Calculated properties

compound; space group; case; theory; remark; result
GdPt3Ge; P4mm; -; DFT (PBEsol); -; "density of states within about 0.2 eV of the Fermi level 0.459 states/eV per atom; spin polarisation near the Fermi level -8.36 %; shear modulus (Hill average) 55.37 GPa; Young's modulus (Hill average) 146.0 GPa; elastic constant C11 216.6 GPa; elastic constant C12 102.3 GPa"
Ru4IrCoSi2; P-4m2; -; HSE06 hybrid DFT; doubtful; volume 13.3 Å³/atom
TaV3Pd4; Pmm2; -; r2SCAN meta-GGA; -; "lattice constant a 3.159 Å; lattice constant b 6.222 Å; lattice constant c 6.014 Å; density 10.67 g/cm³; mean distance to the nearest neighbour 2.593 Å"
Hf2MoCd; P4/mmm; at the lattice parameters of Hf2MoIn; DFT (PBEsol); -; elastic Debye temperature 247.1 K